First-principles data

Si(100)-p(2×2) (clean, buckled dimers), C atom (bonded to 2 C and N) of intact adsorbed aniline, coverage 0.85 per nm²
functional: r2SCAN on r2SCAN+rVV10 geometries
Bader effective charge of carbon in the ground state: 0.33 e

2H-MoS2 (No. 194), Si replacing S
functional: DD-RSH-CAM
transition level ε(-/2-) measured from the VBM: 1.10 eV
transition level ε(-/2-) measured down from the CBM: 0.36 eV

antipolar orthorhombic (Pbca) HfO2 with Sc on 6.25% of cation sites, compensating vacancies on 1.56% and uncompensated vacancies on 1.56% of O sites, stress-free, one quasi-random Hf30Sc2O62 cell
functional: r2SCAN+rVV10
remark: not checked against measurements
energy relative to the polar o-phase (Pca2_1): -14.0 meV per formula unit

gaseous SnH3(NCO), name: trihydrido(isocyanato)tin
functional: ωB97M-V//ωB97X-D3(BJ)
cation relaxation energy (E_relaxed − E_neutral geometry): -0.40 eV

ZnInGaO4 (R3m), B on Ga's site, ordered model, charge +2, B relaxed off the site, no free-carrier scattering, averaged over directions
functional: r2SCAN + T-matrix and Boltzmann transport
remark: this method missed its lab check on dopants that give free carriers; the defect's scattering is probably a little low; the real, disordered material conducts heat much less well
defect density threshold for 10% suppression of κph at room temperature: 1.5e+19 per cm³
defect density threshold for 50% suppression of κph at room temperature: 2.6e+20 per cm³

tetragonal HfO2:Y,P (P42/nmc, 9.38% Y and 9.38% P relative to all cations), stress-free, one quasi-random Hf26Y3P3O64 cell
functional: r²SCAN
remark: not checked against measurements; the tetragonal cell is distorted, and is tetragonal only on average
shortest pseudocubic lattice parameter: 5.094 Å
intermediate pseudocubic lattice parameter: 5.108 Å
longest pseudocubic lattice parameter: 5.200 Å

Cl substituting for Si at the (011) twin boundary in MnP-type NiSi, one solute atom per 0.66 nm²
functional: RPBE
remark: not checked against measurements
E_seg,min (from a substitutional site in bulk NiSi, negative if bound): -0.32 eV

gaseous CF3OH, name: trifluoromethanol
functional: binary-encounter-Bethe (BEB) theory on Hartree-Fock orbitals with an ωB97M-V threshold
remark: not checked against measurements
electron-impact total ionization cross section (TICS) at 15 eV: 0.0488 Å²
electron-impact total ionization cross section (TICS) at 20 eV: 0.409 Å²
electron-impact total ionization cross section (TICS) at 30 eV: 2.03 Å²
electron-impact total ionization cross section (TICS) at 50 eV: 4.16 Å²
electron-impact total ionization cross section (TICS) at 70 eV: 5.18 Å²
electron-impact total ionization cross section (TICS) at 100 eV: 5.73 Å²

substitutional Cu on the Ta site in amorphous Ta50C25N25, mean over sites
functional: RPBE on r2SCAN geometries
remark: not checked against measurements; a learned potential made the glass; some hops differ from the host atom's; only 2 sites gave a value; sites were chosen for an easy hop of the host's atom
energy gained on bringing a Ta vacancy from far away to a neighbouring site: 0.06 eV

BuPO3H2 adsorbed on bare Ru(0001), coverage 0.63 per nm², intact
functional: r2SCAN+rVV10
net atoms-in-molecules (Bader) charge on the adsorbate: -0.03 e
Δφ upon adsorption: -0.87 eV

MoOBr adsorbed on Si-terminated Mo3Si(110)
functional: rev-vdW-DF2
change in zero-point energy upon adsorption: 0.04 eV
net QTAIM charge on the adsorbate: -0.99 e
work function shift on adsorption at 1 adsorbate per 1.35 nm²: 0.33 eV
highest harmonic wavenumber of the adsorbate: 520 cm^-1

amorphous multicomponent oxide with In, Ga and Zn cations in a mole ratio of 10:1:1, O atom (neighbours Ga at 1.88 Å (which has 4 O), In at 2.09 Å (5 O), In at 2.18 Å (5 O), In at 2.58 Å (6 O); 2.48 Å from the defect) at an O vacancy (charge +2; the missing O was bonded to 3 In; nearest metals In at 2.3 Å, In at 2.3 Å, In at 2.5 Å, In at 3.1 Å and In at 3.2 Å)
functional: HSE06 ΔSCF on r2SCAN geometries
remark: not checked against measurements; a learned potential made the glass; without the cell's charged background, about 0.2 eV higher per unit of positive charge
EB(O 1s) − ⟨EB(O 1s, defect-free film)⟩: 0.70 eV

OH-terminated amorphous TiO2 (4.1 OH nm⁻²), reaction O-[C6H11]* + Hf(NMe2)4 → O-Hf(NMe2)3* + [C6H11]NMe2 (Hf(NMe2)4 = tetrakis(dimethylamido)hafnium) at a full inhibitor layer of 3-hexyne (bound by hexyne + H* → C6H11*; 2.7 per nm²), 1.46 nm² cell
functional: r2SCAN+rVV10
remark: one patch of a glass that a learned potential made
Bader partial charge on the reacting O atom in the transition-state structure: -1.15 e
Bader partial charge on the reacting C atom in the transition-state structure: 0.40 e
Bader partial charge on the reacting Hf atom in the transition-state structure: 2.46 e
Bader partial charge on the reacting N atom in the transition-state structure: -1.06 e

HfZrO4 (No. 7), complex formed by a H interstitial and an O vacancy, polar orthorhombic phase, Hf and Zr in alternate (001) planes, charge -2, spin 1/2, on the O site with 1 Hf and 2 Zr at a mean 2.11 Å, about C1 symmetry, nucleus: Zr with 1 H at 1.99 Å and 6 O at 2.12 to 2.48 Å, with the most spin
functional: r2SCAN on HSE06 geometries
remark: not checked against measurements
quadrupolar coupling constant of ⁹¹Zr: 21.8 MHz

cleavage of a bond to H in SiH3N(C(CH3)(NCH3))(CH3)* forming SiH2N(C(CH3)(NCH3))(CH3)* and H* on copper (111)
functional: r2SCAN+rVV10//rev-vdW-DF2
remark: not checked against measurements
reaction energy with each species adsorbed separately: -0.60 eV

Rh(CH2CHCHCH2)* → Rh(CH2CHCHCH)* + H* on Rh(111)
functional: r2SCAN+rVV10//rev-vdW-DF2
remark: this method puts whole depositions too far uphill; the slab's lower magnetic state isn't used
reaction energy with each species adsorbed separately: -0.30 eV